Simulation summary

We ran r2SCAN+rVV10 on SF₄ on the Ru(0001) surface covered by one monolayer of H occupying fcc threefold hollows (molecularly adsorbed at 0.99 per nm²) and found that its surface preparation energy (distortion to the adsorption geometry) is 0.00 eV, its adsorbate preparation energy is 0.00 eV, its interaction energy (E_int) of the distorted fragments, adsorbate and surface is -0.33 eV, its nonlocal dispersion component of E_ads is -0.23 eV, its ΔZPVE upon adsorption is 0.01 eV and its maximum adsorbate vibrational wavenumber (harmonic approximation) is 841 cm⁻¹.
We ran r2SCAN+rVV10 on SiMe3(NEt2) adsorbed on amorphous Si3N4 with 4.3 NH2 and 4.3 NH per nm² (molecularly adsorbed at 0.86 per nm²) (remark: one small patch, and a learned potential made the glass; the surface is metastable, as it has a lower form) and found that its surface preparation energy (distortion to the adsorption geometry) is 0.08 eV, its adsorbate preparation energy is 0.08 eV, its interaction energy (E_int) of the distorted fragments, adsorbate and surface is -0.95 eV and its nonlocal dispersion component of E_ads is -0.55 eV.
We ran r2SCAN+rVV10 on the acetic acid/Ti(0001) adsorption system with a clean substrate surface (molecularly adsorbed at 0.84 per nm²) (remark: the slab's magnetism is unchecked; the slab's magnetism is probably much exaggerated; at best metastable, as a reacted form is lower in r2SCAN+rVV10) and found that its surface preparation energy (distortion to the adsorption geometry) is 0.19 eV, its adsorbate preparation energy is 3.92 eV, its interaction energy (E_int) of the distorted fragments, adsorbate and surface is -6.86 eV and its nonlocal dispersion component of E_ads is -0.34 eV.
When HI on clean TiN(100) (molecularly adsorbed at 0.86 per nm²) is calculated with r2SCAN+rVV10 (remark: the program warned about an electronic state; at best metastable, as a reacted form is lower in r2SCAN+rVV10), the surface preparation energy (distortion to the adsorption geometry) is 0.01 eV, the adsorbate preparation energy is 0.01 eV, the interaction energy (E_int) of the distorted fragments, adsorbate and surface is -0.45 eV, the nonlocal dispersion component of E_ads is -0.21 eV, the ΔZPVE upon adsorption is 0.03 eV and the maximum adsorbate vibrational wavenumber (harmonic approximation) is 2135 cm⁻¹.
When adsorbed GaCl₃ on bare amorphous InGaZnO₄ (molecularly adsorbed at 0.86 per nm²) is calculated with r2SCAN+rVV10 (remark: partly dissociated, with a bond stretched by over 18%; one small patch, and a learned potential made the glass), the surface preparation energy (distortion to the adsorption geometry) is 1.03 eV, the adsorbate preparation energy is 2.63 eV, the interaction energy (E_int) of the distorted fragments, adsorbate and surface is -6.87 eV, the nonlocal dispersion component of E_ads is -0.45 eV, the ΔZPVE upon adsorption is 0.03 eV and the maximum adsorbate vibrational wavenumber (harmonic approximation) is 402 cm⁻¹.
We ran r2SCAN+rVV10 on 2-dimethylaminoethanol adsorbed on bare Cu(111) (molecularly adsorbed at 1.14 per nm²) and found that its surface preparation energy (distortion to the adsorption geometry) is 0.13 eV, its adsorbate preparation energy is 0.28 eV, its interaction energy (E_int) of the distorted fragments, adsorbate and surface is -1.44 eV and its nonlocal dispersion component of E_ads is -0.54 eV.
We ran r2SCAN+rVV10 on monatomic Cl adsorbed on the OH- and H-covered (101̄0) face of GaN (one OH on every outermost Ga, one H on every outermost N) (1.01/nm² coverage) and found that its surface preparation energy (distortion to the adsorption geometry) is 0.17 eV, its interaction energy (E_int) of the distorted fragments, adsorbate and surface is -1.13 eV, its nonlocal dispersion component of E_ads is -0.14 eV, its ΔZPVE upon adsorption is 0.02 eV and its maximum adsorbate vibrational wavenumber (harmonic approximation) is 175 cm⁻¹.
We ran r2SCAN+rVV10 on hexafluoroacetylacetone (enol) adsorbed on Si(100)-(2×1), with one Cl on each dimer atom (molecularly adsorbed at 0.85 per nm²) and found that its surface preparation energy (distortion to the adsorption geometry) is 0.00 eV, its adsorbate preparation energy is 0.00 eV, its interaction energy (E_int) of the distorted fragments, adsorbate and surface is -0.41 eV and its nonlocal dispersion component of E_ads is -0.31 eV.
When bis(1-dimethylamino-2-methyl-2-propoxo)nickel adsorbed on hydroxylated α-Al2O3(0001), with 15.3 bridging OH per nm² (molecularly adsorbed at 0.73 per nm²) is calculated with r2SCAN+rVV10, the surface preparation energy (distortion to the adsorption geometry) is 0.07 eV, the adsorbate preparation energy is 0.12 eV, the interaction energy (E_int) of the distorted fragments, adsorbate and surface is -1.41 eV and the nonlocal dispersion component of E_ads is -0.80 eV.
When atomic Cl adsorbed on fluorinated bixbyite Y2O3(111), with 9.3 F per nm² (coverage 0.52 per nm²) is calculated with r2SCAN+rVV10 (remark: a self-trapped state could be lower; the gap nearly closes, so it's sensitive to the cell and method; one of several forms of this termination), the surface preparation energy (distortion to the adsorption geometry) is 0.97 eV, the interaction energy (E_int) of the distorted fragments, adsorbate and surface is -2.30 eV, the nonlocal dispersion component of E_ads is -0.12 eV, the ΔZPVE upon adsorption is 0.02 eV and the maximum adsorbate vibrational wavenumber (harmonic approximation) is 250 cm⁻¹.
When SiHMe3 adsorbed on fluorinated monoclinic ZrO2(-111), with 18.0 F per nm² (molecularly adsorbed at 0.75 per nm²) is calculated with r2SCAN+rVV10 (remark: the surface is metastable, as it has a lower form; a bond of the surface opens), the surface preparation energy (distortion to the adsorption geometry) is 0.27 eV, the adsorbate preparation energy is 0.08 eV, the interaction energy (E_int) of the distorted fragments, adsorbate and surface is -1.15 eV and the nonlocal dispersion component of E_ads is -0.37 eV.
When trimethyl(pyrrolidino)silane adsorbed on hydroxylated anatase TiO2(001), with 4.7 terminal OH per nm² (coverage 0.78 per nm², intact) is calculated with r2SCAN+rVV10 (remark: the real surface's reconstruction is left out; at best metastable, as a reacted form is lower in r2SCAN+rVV10), the surface preparation energy (distortion to the adsorption geometry) is 0.68 eV, the adsorbate preparation energy is 0.31 eV, the interaction energy (E_int) of the distorted fragments, adsorbate and surface is -1.96 eV and the nonlocal dispersion component of E_ads is -0.69 eV.
When Hf(OEt)4 adsorbed on W(110), with half a layer of O in threefold hollows (2×1) (molecularly adsorbed at 0.59 per nm²) is calculated with r2SCAN+rVV10, the surface preparation energy (distortion to the adsorption geometry) is 0.93 eV, the adsorbate preparation energy is 2.14 eV, the interaction energy (E_int) of the distorted fragments, adsorbate and surface is -5.96 eV and the nonlocal dispersion component of E_ads is -1.22 eV.
We ran r2SCAN+rVV10 on atomic Cl adsorbed on bare bixbyite In2O3(111) (0.56/nm² coverage) and found that its surface preparation energy (distortion to the adsorption geometry) is 1.21 eV, its interaction energy (E_int) of the distorted fragments, adsorbate and surface is -3.33 eV, its nonlocal dispersion component of E_ads is -0.17 eV, its ΔZPVE upon adsorption is 0.03 eV and its maximum adsorbate vibrational wavenumber (harmonic approximation) is 226 cm⁻¹.
When TiCl4 adsorbed on bare Ni(100) (coverage 1.04 per nm², intact) is calculated with r2SCAN+rVV10, the surface preparation energy (distortion to the adsorption geometry) is 0.52 eV, the adsorbate preparation energy is 3.74 eV, the interaction energy (E_int) of the distorted fragments, adsorbate and surface is -7.84 eV, the nonlocal dispersion component of E_ads is -0.78 eV, the ΔZPVE upon adsorption is 0.00 eV and the maximum adsorbate vibrational wavenumber (harmonic approximation) is 356 cm⁻¹.
We ran r2SCAN+rVV10 on HfF₄ adsorbed on diamond(100)-(2×1) with one H on each dimer atom (molecularly adsorbed at 0.99 per nm²) and found that its surface preparation energy (distortion to the adsorption geometry) is 0.01 eV, its adsorbate preparation energy is 0.04 eV, its interaction energy (E_int) of the distorted fragments, adsorbate and surface is -0.41 eV, its nonlocal dispersion component of E_ads is -0.24 eV, its ΔZPVE upon adsorption is 0.01 eV and its maximum adsorbate vibrational wavenumber (harmonic approximation) is 678 cm⁻¹.
We ran r2SCAN+rVV10 on MeSO3H adsorbed on amorphous SiO2 with 2.1 OSiMe3 and 2.1 OH per nm² (molecularly adsorbed at 0.69 per nm²) (remark: distant slab atoms move, so it may depend on the cell's size; one small patch, and a learned potential made the glass; the surface is metastable, as it has a lower form) and found that its surface preparation energy (distortion to the adsorption geometry) is 0.21 eV, its adsorbate preparation energy is 0.06 eV, its interaction energy (E_int) of the distorted fragments, adsorbate and surface is -1.24 eV and its nonlocal dispersion component of E_ads is -0.32 eV.
We ran r2SCAN+rVV10 on adsorbed H₂ on fluorinated monoclinic-phase HfO₂(001) with a bridging F density of 7.6 nm⁻² (molecularly adsorbed at 0.95 per nm²) (remark: one of several forms of this termination; the surface is metastable, as it has a lower form) and found that its surface preparation energy (distortion to the adsorption geometry) is 0.02 eV, its adsorbate preparation energy is 0.00 eV, its interaction energy (E_int) of the distorted fragments, adsorbate and surface is -0.24 eV, its nonlocal dispersion component of E_ads is -0.06 eV, its ΔZPVE upon adsorption is 0.12 eV and its maximum adsorbate vibrational wavenumber (harmonic approximation) is 4245 cm⁻¹.
We ran r2SCAN+rVV10 on N₂H₄ on clean Cu₂O(111) (molecularly adsorbed at 0.81 per nm²) and found that its surface preparation energy (distortion to the adsorption geometry) is 0.42 eV, its adsorbate preparation energy is 0.12 eV, its interaction energy (E_int) of the distorted fragments, adsorbate and surface is -2.32 eV, its nonlocal dispersion component of E_ads is -0.21 eV, its ΔZPVE upon adsorption is 0.09 eV and its maximum adsorbate vibrational wavenumber (harmonic approximation) is 3484 cm⁻¹.
We ran r2SCAN+rVV10 on ZnEt2 adsorbed on bare θ-TaN(0001), ending in Ta (coverage 1.12 per nm², intact) (remark: the surface is metastable, as it has a lower form; at best metastable, as a reacted form is lower in r2SCAN+rVV10) and found that its surface preparation energy (distortion to the adsorption geometry) is 0.12 eV, its adsorbate preparation energy is 1.87 eV, its interaction energy (E_int) of the distorted fragments, adsorbate and surface is -4.38 eV and its nonlocal dispersion component of E_ads is -0.57 eV.
We ran r2SCAN+rVV10 on atomic F adsorbed on a-Ta₂O₅ with 4.7 OH nm⁻² (0.79/nm² coverage) (remark: one small patch, and a learned potential made the glass; the surface is metastable, as it has a lower form) and found that its surface preparation energy (distortion to the adsorption geometry) is 2.98 eV, its interaction energy (E_int) of the distorted fragments, adsorbate and surface is -5.47 eV, its nonlocal dispersion component of E_ads is -0.03 eV, its ΔZPVE upon adsorption is 0.06 eV and its maximum adsorbate vibrational wavenumber (harmonic approximation) is 580 cm⁻¹.
When adsorbed CF₂ on an unsupported WS₂ monolayer (molecularly adsorbed at 0.72 per nm²) is calculated with r2SCAN+rVV10, the surface preparation energy (distortion to the adsorption geometry) is 0.00 eV, the adsorbate preparation energy is 0.00 eV, the interaction energy (E_int) of the distorted fragments, adsorbate and surface is -0.18 eV, the nonlocal dispersion component of E_ads is -0.12 eV, the ΔZPVE upon adsorption is 0.02 eV and the maximum adsorbate vibrational wavenumber (harmonic approximation) is 1194 cm⁻¹.
We ran r2SCAN+rVV10 on CF₄ on clean MgO(100) (molecularly adsorbed at 0.71 per nm²) and found that its surface preparation energy (distortion to the adsorption geometry) is 0.00 eV, its adsorbate preparation energy is 0.00 eV, its interaction energy (E_int) of the distorted fragments, adsorbate and surface is -0.28 eV, its nonlocal dispersion component of E_ads is -0.16 eV, its ΔZPVE upon adsorption is 0.01 eV and its maximum adsorbate vibrational wavenumber (harmonic approximation) is 1247 cm⁻¹.
We ran r2SCAN+rVV10 on CF₂ adsorbate on an unpassivated Si₀.₅Ge₀.₅(100) substrate, p(2×2) buckled-dimer reconstruction (molecularly adsorbed at 0.82 per nm²) (remark: one random arrangement of the alloy) and found that its surface preparation energy (distortion to the adsorption geometry) is 0.51 eV, its adsorbate preparation energy is 0.13 eV, its interaction energy (E_int) of the distorted fragments, adsorbate and surface is -2.84 eV, its nonlocal dispersion component of E_ads is -0.15 eV, its ΔZPVE upon adsorption is 0.08 eV and its maximum adsorbate vibrational wavenumber (harmonic approximation) is 1104 cm⁻¹.
When NH3 adsorbed on bare Re(0001) (coverage 0.95 per nm², intact) is calculated with r2SCAN+rVV10, the surface preparation energy (distortion to the adsorption geometry) is 0.08 eV, the adsorbate preparation energy is 0.01 eV, the interaction energy (E_int) of the distorted fragments, adsorbate and surface is -1.32 eV, the nonlocal dispersion component of E_ads is -0.20 eV, the ΔZPVE upon adsorption is 0.11 eV and the maximum adsorbate vibrational wavenumber (harmonic approximation) is 3537 cm⁻¹.
When TiCl4 adsorbed on hydroxylated wurtzite ZnO(10-10), with 3.0 terminal OH, 3.0 bridging OH and 3.0 H2O per nm² (coverage 0.75 per nm², intact) is calculated with r2SCAN+rVV10 (remark: partly dissociated, with a bond stretched by over 18%; a bond of the surface opens), the surface preparation energy (distortion to the adsorption geometry) is 4.13 eV, the adsorbate preparation energy is 3.18 eV, the interaction energy (E_int) of the distorted fragments, adsorbate and surface is -9.33 eV, the nonlocal dispersion component of E_ads is -0.50 eV, the ΔZPVE upon adsorption is 0.03 eV and the maximum adsorbate vibrational wavenumber (harmonic approximation) is 899 cm⁻¹.
When Al(CH3)3 adsorbed on the bare TaC(100) surface (molecularly adsorbed at 0.78 per nm²) is calculated with r2SCAN+rVV10, the surface preparation energy (distortion to the adsorption geometry) is 0.28 eV, the adsorbate preparation energy is 1.06 eV, the interaction energy (E_int) of the distorted fragments, adsorbate and surface is -3.55 eV and the nonlocal dispersion component of E_ads is -0.53 eV.
When adsorbed AlCl₃ on bare Ir(111) (molecularly adsorbed at 0.98 per nm²) is calculated with r2SCAN+rVV10, the surface preparation energy (distortion to the adsorption geometry) is 0.16 eV, the adsorbate preparation energy is 1.58 eV, the interaction energy (E_int) of the distorted fragments, adsorbate and surface is -4.00 eV, the nonlocal dispersion component of E_ads is -0.57 eV, the ΔZPVE upon adsorption is 0.02 eV and the maximum adsorbate vibrational wavenumber (harmonic approximation) is 540 cm⁻¹.
When CF₂ adsorbate on a clean NiSi(010) substrate, space group Pnma (No. 62, standard setting), b shortest (molecularly adsorbed at 0.89 per nm²) is calculated with r2SCAN+rVV10 (remark: the thin slab distorts; the surface is metastable, as it has a lower form; at best metastable, as a reacted form is lower in r2SCAN+rVV10; a bond of the surface opens), the surface preparation energy (distortion to the adsorption geometry) is 0.25 eV, the adsorbate preparation energy is 0.26 eV, the interaction energy (E_int) of the distorted fragments, adsorbate and surface is -3.29 eV, the nonlocal dispersion component of E_ads is -0.21 eV, the ΔZPVE upon adsorption is 0.07 eV and the maximum adsorbate vibrational wavenumber (harmonic approximation) is 1069 cm⁻¹.
We ran r2SCAN+rVV10 on aniline adsorbed on bare α-MoO3(010) (molecularly adsorbed at 0.77 per nm²) (remark: the gap nearly closes, so it's sensitive to the cell and method) and found that its surface preparation energy (distortion to the adsorption geometry) is 0.07 eV, its adsorbate preparation energy is 0.07 eV, its interaction energy (E_int) of the distorted fragments, adsorbate and surface is -0.90 eV and its nonlocal dispersion component of E_ads is -0.29 eV.
We ran r2SCAN+rVV10 on BMe3 adsorbed on bare Rh(111) (molecularly adsorbed at 1.01 per nm²) and found that its surface preparation energy (distortion to the adsorption geometry) is 0.18 eV, its adsorbate preparation energy is 1.11 eV, its interaction energy (E_int) of the distorted fragments, adsorbate and surface is -2.33 eV and its nonlocal dispersion component of E_ads is -0.59 eV.
We ran r2SCAN+rVV10 on dimethylaluminium chloride adsorbed on Ge(100)-(2×1) terminated by one Cl on each dimer atom (molecularly adsorbed at 0.78 per nm²) (remark: at best metastable, as a reacted form is lower in r2SCAN+rVV10) and found that its surface preparation energy (distortion to the adsorption geometry) is 0.42 eV, its adsorbate preparation energy is 0.21 eV, its interaction energy (E_int) of the distorted fragments, adsorbate and surface is -1.20 eV and its nonlocal dispersion component of E_ads is -0.46 eV.